According to r2SCAN on HSE06 geometries, Re substituting for Al (ReAl) in alpha-aluminum oxide in R-3c, rhombohedral (charge +2, spin 1, about C1 symmetry, nucleus: O with 1 Re at 1.90 Å and 3 Al at 1.90 to 2.11 Å, 1.9 Å from the atom with the most spin) (remark: in a test radical the isotropic part was over 25% off the all-electron value) has an a_iso(¹⁷O) of -5.23 MHz and an anisotropic ¹⁷O hyperfine coupling constant b (A∥ = a + 2b) of -6.16 MHz. At the PBEsol on HSE06 geometries level, a H interstitial defect adjacent to N substituting for O (H(i)–N(O)) in hafnia (HfO2) in Pca2_1, orthorhombic (charge +1, spin 1/2, on the O site with 3 Hf at a mean 2.10 Å, about C1 symmetry, nucleus: O with 3 Hf at 2.08 to 2.18 Å, 1 H at 2.31 Å and 1 N at 2.37 Å, 2.37 Å from the atom with the most spin) (remark: this charge is never the stable one; the electron may be partly the host's own) shows an a_iso(¹⁷O) of -32.2 MHz, an anisotropic ¹⁷O hyperfine coupling constant b (A∥ = a + 2b) of -37.3 MHz, a ¹⁷O quadrupolar coupling constant CQ of -2.49 MHz and a Voronoi atomic spin population ρ of 0.238 electrons.